{"formula": "CrW3B4", "sg": "Imm2", "case": "(100)-oriented surface, d_slab = 6.1 Å", "xc": "DFT-PBEsol", "surface energy σ [J/m²]": 4.1}